formula  symmetry  case  functional  remark  result
La4PdZn  P4/mcc, no. 124  In_{Pd}, on 1 of 4 sublattice sites  HISS  doubtful: it relaxed to a cell whose proportions differ from the given one's by over 8%  electronic density of states near the Fermi level (within about 0.4 eV) 1.147 states/eV per atom
LaAuO3  P21/m  (100) surface, 7.6 Å film  HSEsol  -  electron affinity 1.97 eV
Mg8Pt2Bi3  Cmmm, no. 65  neutral Mg_{Pt}, 26 atoms/cell  HLE17  -  electronic density of states near the Fermi level (within about 0.4 eV) 0.361 states/eV per atom
YZnSn2  -  film with its surfaces parallel to the (100) planes, thickness ~9 Å, Ge replacing the outermost Sn atoms  DFT (PBEsol)  -  electronic density of states near the Fermi level (within about 0.2 eV) 0.477 states/eV per atom
HfMoN2  P-6m2, no. 187  -  DFT (PBEsol)  -  Debye characteristic temperature from elastic data 612.0 K
WCr7  R-3m, no. 166  neutral V_{Cr} (next to 7 Cr and 1 W), Cr-rich environment, 32 atoms per supercell  DFT (r2SCAN)  doubtful: the cells may be in different spin or electronic states, so their differences needn't come from the stated change  formation energy E_f 2.98 eV
NbMn8Ru3  P3m1, no. 156  neutral V_{Ru} (next to 12 Mn, 3 Nb and 1 Ru), 36 atoms/cell  hybrid DFT (HSE06)  -  electronic density of states near the Fermi level (within about 0.4 eV) 0.699 states/eV per atom
TaFePt2  I4/mmm, no. 139  -  EAM (force field)  -  minimum optical phonon frequency ω_min at the Γ point (imaginary modes negative) 100.7 cm-1
Cs2Ga3(101)  I4/mmm, no. 139  17.3 Å thick layer  DFT (PBEsol)  -  electron work function 1.70 eV
CaCu6Al6  C2/m  neutral Al vacancy (site 3 of 3), 26-atom cell  DFT (r2SCAN)  -  electronic density of states near the Fermi level (within about 0.4 eV) 0.330 states/eV per atom
Sn5GeSi5C  Cm, no. 8  -  PET-OMat-S (machine-learned potential)  -  polycrystalline P-wave velocity 4.794 km s⁻¹; transverse sound velocity v_t of the polycrystalline aggregate 2.727 km s⁻¹; Debye characteristic temperature from elastic data 310.2 K
Y3Si2  P4/mbm, no. 127  neutral He_{i}, 30 atoms/cell  DFT (r2SCAN)  -  maximum host-atom displacement 0.141 Å
La3Cu4In4  I-43m, no. 217  -  DFT (r2SCAN)  -  electronic density of states near the Fermi level (within about 0.4 eV) 0.439 states/eV per atom
FePt3Ga  C2/c, no. 15  -  DFT (r2SCAN)  -  electronic density of states near the Fermi level (within about 0.2 eV) 0.410 states/eV per atom; spin polarization around the Fermi energy -24.81 %; largest local magnetic moment (spin contribution) 3.410 Bohr magnetons
NbS  P-3m1, no. 164  substitutional vanadium on the niobium site, on 1 of 18 sublattice sites  DFT (PBEsol)  -  electronic density of states near the Fermi level (within about 0.4 eV) 0.628 states/eV per atom
Ru2Ni3Al2Si3  Amm2, no. 38  -  revTPSS  -  electronic density of states near the Fermi level (within about 0.4 eV) 0.304 states/eV per atom